NiPt3Co2 (space group P-3, #147), neutral V(Ni) center, vs. pure elements, 36 atoms/cell | DFT-r2SCAN (remark: doubtful: it includes the strain energy of another functional's geometry) | energy of formation 1.20 eV
Au5Hf (space group C2/m, #12), (100)-oriented surface, t_film = 13.2 Å | DFT-HSE06 | WF 4.94 eV
In2PdPtTi2 (space group P-6m2, #187), Ga(In) center (next to 3 Pd, 2 Pt and 6 Ti), substituted fraction x = 1/12 | r2SCAN+SOC (remark: doubtful: it includes the strain energy of another functional's geometry) | ΔE_sub -0.42 eV
Ba4SbTe2Br (space group I4/mmm, #139), (100)-oriented surface, t_film = 6.9 Å | DFT-r2SCAN | ionization energy 3.44 eV
SnAgAu6 (space group P-6m2, #187) | DFT-HSE06 | N(E) within ~0.4 eV of E_F 0.230 states/eV per atom
NiCs2H4 (space group I4/mmm, #139) | MS0 (remark: doubtful: it includes the strain energy of another functional's geometry) | formation enthalpy -0.27 eV/atom
VTa3 (space group Fm-3m, #225), (110)-oriented surface, t_film = 4.5 Å | MVS | WF 4.72 eV
Cr3VNb2W2C6 (space group Pm, #6) | DFT-HSE06 | theoretical energy band gap 0.00 eV
ordered Mg0.875Zn0.125O (space group Cm, #8), neutral V(O) center (site 2 of 8), vs. pure elements, 32 atoms/cell | DFT (LDA) (remark: doubtful: it includes the strain energy of another functional's geometry) | energy of formation 6.05 eV
Bi2FeZr6 (space group P31m, #157) | OFR2 | N(E) within ~0.4 eV of E_F 0.984 states/eV per atom
Al3V5 (space group I-4m2, #119), (100)-oriented surface, t_film = 3.7 Å | DFT-PBEsol | surface energy γ 2.36 J m⁻²
AlNi6Zr (space group P4/mmm, #123), neutral V(Zr) center, 32-atom simulation cell | DFT-PBEsol | N(E) within ~0.4 eV of E_F 1.001 states/eV per atom | spin polarization ratio near the Fermi energy -25.39 % | net spin magnetic moment per cell 4.654 μB | maximum local spin moment 0.283 μB
PtNiPb2O6 (space group R3), V substituting for Pb (site 2 of 2), 1 in 6 | DFT-r2SCAN (remark: not the ground state) | length of lattice vector a 5.518 Å | c lattice constant 13.69 Å | doped-site bond distance d_avg, averaged over the 6 nearest neighbours 1.945 Å | volumetric strain based on volume per atom -3.314 %
ZrNiGeAs (space group P4/nmm, #129), (100)-oriented surface, t_film = 5.6 Å | DFT-r2SCAN | surface energy γ 1.74 J m⁻²
Ta10CuPd (space group P-1) | r2SCAN+SOC | N(E) within ~0.4 eV of E_F 0.796 states/eV per atom | mixing enthalpy with respect to C2/m Ta5Cu and C2/m Ta5Pd 5.370 meV per atom
Cu2AgLaF8 (space group C2, #5), Au(Cu) center (site 2 of 2), substituted fraction x = 1/4 | DFT-PBEsol | theoretical widest DOS gap near the Fermi level E_F 2.044 eV | theoretical HOMO-LUMO gap 0.000 eV
Ga2Ni9Mo (space group P4/mmm, #123), neutral Ga(Mo) center, 48-atom simulation cell | DFT-r2SCAN | mean outward displacement of first-shell atoms from the defect site 0.004 Å | maximum displacement of a host atom from its unrelaxed position 0.032 Å
Ti2W (space group I4/mmm) | DFT (LDA) | N(E) within ~0.2 eV of E_F 1.723 states/eV per atom | average electron speed at the Fermi level 2.633 10⁵ m/s
Hg2Cd4Se5Te (space group P3m1, #156), Zn(Cd) center (site 4 of 4), substituted fraction x = 1/16 | DFT-PBEsol | theoretical HOMO-LUMO gap 0.000 eV
NiTi3Zr3Sb2 (space group P31m, #157), neutral Sb(Ti) center, vs. pure elements, 27 atoms/cell | PET-OMat-S (machine-learned potential) | energy of formation 0.33 eV
Al2Se3 (space group I4_1md, #109) | DSH | theoretical energy band gap 4.19 eV; vs experimental value: Al2Se3 (defect wurtzite, P63mc): band gap 3.1 eV (300 K)
V2S (space group P4/nmm), sheet, 2 layers | DFT (LDA) | N(E) within ~0.2 eV of E_F 0.772 states/eV per atom
ZnNi6Ta (space group P-6m2, #187), neutral V(Ni) center (site 1 of 2), 24-atom simulation cell | DFT-r2SCAN (remark: doubtful: the average over energy may be far from the value at the Fermi level itself, and can even change the other way) | N(E) within ~0.4 eV of E_F 0.750 states/eV per atom
Bi2Sb4STe8 (space group Cm, #8) | r2SCAN+D3(BJ) | electron effective mass 0.13 m0